Crystal & Space group & System & Method & Total energy with respect to the P4/nmm configuration with 50% unlike-atom pairs [meV/atom] \\
\hline
NbWCr$_2$N$_2$ & P4/nmm, #129 & P4/nmm ordering, 0% unlike pairs & PET-OMat-S (machine-learned potential) & 3.151 \\